Simulation summary

Q: What does DFT-r2SCAN give for the (010) surface of Zn2Be3Te5 (Cmc21)?
A: The surface formation energy is 0.32 J/m^2.

Task: estimate the a fit to the RPA's screening (on r²SCAN's bands) result for ZnSiTeO6 (P312).
Answer: range-separation parameter of the model dielectric function 1.50 Å⁻¹

Q: What does r²SCAN+U give for La12CuNi5O24 (P-1) (element: O, face: (1 0 0))?
A: The energy to create one oxygen vacancy on a crystal facet is 3.23 eV.

Q: What does DFT-r2SCAN give for a dilute Cu dopant in Zr9C2N4 (P-3c1)?
A: The solution enthalpy ΔH_sol of copper is 0.82 eV, the Cu dissolution enthalpy under solute-saturated conditions is 1.23 eV, the volume change per Cu solute atom is 11.9 Å^3 and the enthalpy of solution at saturation relative to that from the pure element is 0.41 eV.

Q: What does DFT-r2SCAN give for Mn3Os2Si (Immm)?
A: The cell volume per atom is 13.1 Å³ per atom.

Q: What does DFT-r2SCAN give for BeSiN2 (Pca21)?
A: The electron DOS mass is 1.00 m₀, the DOS effective mass m_d* for holes is 1.79 m₀, the minimum energy separation to the next conduction band for states near the CBM is 0.19 eV, the minimum directional electron effective mass is 0.44 m₀, the m*_e along the heaviest axis is 0.90 m₀ and the energy separation between the CBM and the opposite-spin conduction band edge is 0.00 eV.

Task: estimate the derived from HSE06, and from the study of self-trapping (r²SCAN, with the carrier's self-interaction removed), with any spin-orbit correction result for CsTi2O4F (Pna21).
Answer: computed band gap (including any spin-orbit correction) minus the self-trapped electron level depth 2.77 eV

Q: What does optB86b-vdW give for BiGe3Te4 (Pm)?
A: The total magnetic moment per atom is 0.00 μB/atom.

Q: What does DFT-HSE06 give for ordered Ba0.5Sr0.5Mg2N2 (P-3m1)?
A: The computed VBM–CBM gap is 1.95 eV.

Q: What does DFT-HSE06 give for Ge2Ta2O7 (Cmc21)?
A: The computed lowest direct bandgap is 3.52 eV.

Task: estimate the the study of doping limits (r²SCAN, against HSE06's band edges) result for Li2ZnSnSe2S2 (Pc).
Answer: VBM-referenced Fermi energy at the hole-doping limit 0.81 eV, n-type doping limit below the conduction band minimum 0.94 eV and lower of the n-type and p-type doping limits 0.81 eV

Q: What does DFT-HSE06 give for CaLaGaHfO6 (Pc)?
A: The computed lowest direct bandgap is 6.53 eV and the computed energy gap including spin-orbit interaction is 6.51 eV.

Q: What does r²SCAN+U give for the (100) surface of Mg9MnO10 (Cmmm)?
A: The surface formation energy is 0.93 J/m^2.

Q: What does r²SCAN+rVV10 give for the (10-10) surface of Cd3TeSe2 (P3m1)?
A: The surface formation energy is 0.55 J/m^2.

Task: estimate the DFT-r2SCAN result for CoNi2Si6 (P-3m1).
Answer: compression modulus 183 GPa

Task: estimate the r²SCAN+rVV10 result for Ag2HgSiO4 (Fmm2).
Answer: density ρ 7.48 g/cc, energy above the lowest-energy combination of other phases 81 meV/atom and cohesive energy 4.16 eV/atom